1. non-crystalline Sn0.78Ge0.22O2: r²SCAN+rVV10 (remark: a learned potential made the glass) harmonic specific heat at 500 K 0.470 J g⁻¹ K⁻¹, harmonic specific heat at 600 K 0.487 J g⁻¹ K⁻¹
2. non-crystalline Ta2O5-ZrO2-TiO2 (29.4 mol% ZrO2 and 23.5 mol% TiO2, balance Ta2O5): r²SCAN+rVV10 (remark: a learned potential made the glass) harmonic specific heat at 100 K 0.141 J g⁻¹ K⁻¹, harmonic specific heat at 150 K 0.212 J g⁻¹ K⁻¹, harmonic specific heat at 200 K 0.268 J g⁻¹ K⁻¹, harmonic specific heat at 250 K 0.310 J g⁻¹ K⁻¹, harmonic specific heat at 300 K 0.341 J g⁻¹ K⁻¹, harmonic specific heat at 400 K 0.383 J g⁻¹ K⁻¹
3. amorphous Ga43Sn42Zn9Al6 oxide: r²SCAN+rVV10 (remark: a learned potential made the glass) harmonic specific heat at 100 K 0.178 J g⁻¹ K⁻¹, harmonic specific heat at 150 K 0.268 J g⁻¹ K⁻¹, harmonic specific heat at 200 K 0.339 J g⁻¹ K⁻¹, harmonic specific heat at 250 K 0.393 J g⁻¹ K⁻¹, harmonic specific heat at 300 K 0.434 J g⁻¹ K⁻¹, harmonic specific heat at 400 K 0.486 J g⁻¹ K⁻¹
4. a-B14Fe68Si18: r2SCAN (remark: a learned potential made the glass) harmonic specific heat at 500 K 0.528 J g⁻¹ K⁻¹, harmonic specific heat at 600 K 0.537 J g⁻¹ K⁻¹